DFT results

Calculations on an O atom (bonded to 4 In; 3.41 Å from the defect) at an O vacancy (charge +2; the missing O was bonded to 4 In; nearest metals In at 2.2 Å, In at 2.4 Å, In at 2.5 Å, In at 2.5 Å and In at 3.0 Å) in In-Ga-Zn oxide (amorphous, 3:2:1 metal atomic ratio) with HSE06 on r2SCAN geometries (remark: such values missed their lab check; a learned potential made the glass; the sign means little, as η is near 1) yield a ¹⁷O C_Q of 1.92 MHz.
Calculations on an Os_Al center in niobium trialuminide (NbAl₃) (space group I4/mmm, tetragonal) (energetically preferred site among the inequivalent ones) with r2SCAN meta-GGA (remark: not checked against measurements) yield an Os impurity formation energy, referenced to bulk Os and bulk Al of 1.71 eV.
With ωB97M-V/SMD//B3LYP-D4, we obtain for the initial intermediate in aqueous-phase Si–Ge bond breaking by NH₂O⁻ in the SiH₃–GeH₃ cluster model of SiGe (3 further explicit waters, etchant at 1 mol/L, associative path; at this point: adduct) a Wiberg bond index (WBI) for the Si-Ge bond to the departing group of 0.74, an IAO charge on the central Si atom of 0.68 e, an intrinsic atomic orbital (IAO) charge of the departing germanium of 0.00 e and a Wiberg bond index of the newly formed Si–O bond of 0.40.
With r2SCAN+rVV10, we obtain for the Au_3 cluster supported on bare rutile TiO₂(110) (most stable 3D or vertical isomer) (remark: depends on the slab's thickness) a d_min(Au-Au) in the cluster of 2.55 Å, a min. distance to a surface oxygen atom of 2.10 Å, a total Bader charge of the cluster of 0.55 e, a cluster net spin magnetic moment from Hirshfeld analysis of 0.0 μ_B and an adhesion energy relative to the free cluster frozen in its supported geometry (positive = bound) of 2.94 eV.